DFT results

* MnCo2Ga3 in P4/mmm, neutral Co-on-Mn antisite, 24-atom cell, from the pure elements: r²SCAN (remark: doubtful) defect formation energy 0.3 eV
* ZrTi₇C₄ in Pm, neutral Ti monovacancy (site 3 of 5), 36-atom cell, μ_i = μ_i(pure element): r²SCAN defect formation energy 4.4 eV
* Zn₅Se₂Te₃ in Imm2, neutral antisite Te on the Se sublattice, 30-atom cell, μ_i = μ_i(pure element): PBEsol defect formation energy 0.5 eV
* SnGe2N4 in I-42d, neutral N vacancy, 28-atom cell, from the pure elements: r2SCAN+rVV10 defect formation energy 2.1 eV
* MgSn2O3 in Pmmn, neutral Sn vacancy, 24-atom cell, from the pure elements: rev-vdW-DF2 (remark: doubtful: it includes the strain energy of another functional's geometry) defect formation energy 2.4 eV
* Zr2Ru3In in P4/mmm, neutral C interstitial, 24-atom cell, from the pure elements: HSE06 (remark: doubtful: it includes the strain energy of another functional's geometry) defect formation energy 1.0 eV
* Ca₂PtGe₂ in C2/m, neutral antisite Pt on the Ge sublattice (9-fold site), 30-atom cell, μ_i = μ_i(pure element): optB88-vdW (remark: doubtful: it includes the strain energy of another functional's geometry) defect formation energy -0.1 eV
* TaWGe2Si2 in P4/mmm, neutral Si-on-Ge antisite, 24-atom cell, from the pure elements: r²SCAN defect formation energy -0.5 eV
* In7GaP7Sb in Cm, neutral Ga-on-In antisite (site 4 of 7), 32-atom cell, from the pure elements: r2SCAN+D4 (remark: doubtful: it includes the strain energy of another functional's geometry) defect formation energy -0.3 eV
* Ca₂PtPd₃Al₄ in P4̄m2, neutral Pt monovacancy, 40-atom cell, μ_i = μ_i(pure element): r2SCAN+rVV10 defect formation energy 2.2 eV
* Pt₄S₅Te₃ in Pm, neutral S monovacancy (site 5 of 5), 24-atom cell, μ_i = μ_i(pure element): r2SCAN-L (remark: doubtful: it includes the strain energy of another functional's geometry) defect formation energy 1.6 eV
* Cs₂BrClF₂ in I4mm, neutral Cs monovacancy (site 1 of 2), 30-atom cell, μ_i = μ_i(pure element): SevenNet-l3i5+D3(BJ) (machine-learned potential) defect formation energy 4.3 eV
* Sn2PtS6, neutral Sn-on-S antisite (next to 3 Sn) in a sheet, 27-atom cell, from the pure elements: PET-OMat-S (machine-learned potential) defect formation energy 2.5 eV
* MgPt₄Pd₄ in I4/mmm, neutral Pt monovacancy, 27-atom cell, μ_i = μ_i(pure element): PET-OMAD-S (machine-learned potential) defect formation energy 1.6 eV
* Hf₂PtS₄Se₂ in P3m1, neutral antisite Se on the S sublattice (site 1 of 4), 36-atom cell, μ_i = μ_i(pure element): rVV10 defect formation energy 0.7 eV
* InAl₃P₃Sb in R3m, neutral Al monovacancy (next to 1 P and 3 Sb), 32-atom cell, μ_i = μ_i(pure element): MACE-MPA-0 (machine-learned potential) defect formation energy 1.6 eV